{"formula": "Al7As4Sb3", "sg": "R3", "case": "uniaxial strain ε = +0.8% along [0001]", "xc": "HSE06 hybrid DFT", "average lateral strain [%]": -0.159}
{"formula": "ScPdSn", "sg": "P-62m", "case": "uniaxial strain ε = -2% along [0001]", "xc": "r2SCAN meta-GGA", "average lateral strain [%]": 0.658}
{"formula": "WO3", "sg": "P-421m", "case": "uniaxial strain ε = -0.8% along [001]", "xc": "r2SCAN meta-GGA", "average lateral strain [%]": 0.283}
{"formula": "Pd3Ni3GeSi5", "sg": "P4mm", "case": "-1.2% uniaxial strain along [110]", "xc": "r2SCAN meta-GGA", "average lateral strain [%]": 0.253}
{"formula": "Nb3MoRu2", "sg": "P4/mmm", "case": "-0.75% uniaxial strain along [001]", "xc": "r2SCAN meta-GGA", "average lateral strain [%]": 0.222}
{"formula": "CdZnTe2", "sg": "P-4m2", "case": "uniaxial strain ε = +1% along [110]", "xc": "HSE06 hybrid DFT", "average lateral strain [%]": -0.374}
{"formula": "NpNi2Ge2", "sg": "P4/mmm", "case": "uniaxial strain ε = +0.5% along [001]", "xc": "DFT (PBEsol)", "remark": "doubtful: the reference from which the result counts may be unsound", "average lateral strain [%]": -0.229}
{"formula": "GeSb2Te4", "sg": "R3m", "case": "uniaxial strain ε = -1.2% along [11-20]", "xc": "rev-vdW-DF2", "average lateral strain [%]": 0.334}
{"formula": "Eu2O2Se", "sg": "P-3m1", "case": "uniaxial strain ε = +4.5% along [11-20]", "xc": "DFT (PBEsol)", "average lateral strain [%]": -1.427}
{"formula": "BaLa2MgS5", "sg": "I4/mcm", "case": "uniaxial strain ε = -1% along [110]", "xc": "r2SCAN meta-GGA", "average lateral strain [%]": 0.248}
{"formula": "GeSi5", "sg": "P-3m1", "case": "uniaxial strain ε = -1% along [0001]", "xc": "r2SCAN meta-GGA", "average lateral strain [%]": 0.164}
{"formula": "Cu2V2Se3S3", "sg": "Pm", "case": "+1.5% uniaxial strain along [001]", "xc": "r2SCAN+D3(BJ)", "average lateral strain [%]": -0.514}
{"formula": "S", "sg": "P3221", "case": "+1% uniaxial strain along [0001]", "xc": "HSE06+D3", "average lateral strain [%]": -0.207}
{"formula": "anti-NiAs-type NbN", "case": "uniaxial strain ε = +1.5% along [11-20]", "xc": "r2SCAN meta-GGA", "average lateral strain [%]": -0.364}
{"formula": "Ba2IrNiZn6", "sg": "R-3m", "case": "uniaxial strain ε = -2% along [1-100]", "xc": "r2SCAN meta-GGA", "average lateral strain [%]": 0.776}
{"formula": "CrAl3", "sg": "I4/mmm", "case": "-2% uniaxial strain along [001]", "xc": "DFT (PBEsol)", "remark": "not the ground state", "average lateral strain [%]": 0.492}
{"formula": "CsNaCd2Sb2", "sg": "P-3m1", "case": "uniaxial strain ε = -3% along [1-100]", "xc": "r2SCAN meta-GGA", "average lateral strain [%]": 1.093}
{"formula": "Zr3O", "sg": "R-3c", "case": "+2.25% uniaxial strain along [11-20]", "xc": "r2SCAN meta-GGA", "average lateral strain [%]": -0.704}
{"formula": "W3S2Se4", "sg": "P3m1", "case": "uniaxial strain ε = +1% along [11-20]", "xc": "HSE06+D3", "average lateral strain [%]": -0.151}
{"formula": "Cs2FeBrF6", "sg": "I4/mmm", "case": "uniaxial strain ε = +1.2% along [110]", "xc": "r2SCAN meta-GGA", "average lateral strain [%]": -0.185}
{"formula": "Co3Si", "sg": "P63/mmc", "case": "uniaxial strain ε = +3% along [1-100]", "xc": "r2SCAN meta-GGA", "average lateral strain [%]": -0.729}
{"formula": "K2HgSiTe4", "sg": "I-42m", "case": "uniaxial strain ε = +0.75% along [001]", "xc": "HSE06 hybrid DFT", "average lateral strain [%]": -0.125}
{"formula": "TiSi3NbC5", "sg": "P3m1", "case": "+1% uniaxial strain along [0001]", "xc": "r2SCAN meta-GGA", "average lateral strain [%]": -0.216}
{"formula": "NbSe2", "sg": "P63mc", "case": "uniaxial strain ε = -0.5% along [11-20]", "xc": "r2SCAN+D3(BJ)", "average lateral strain [%]": 0.167}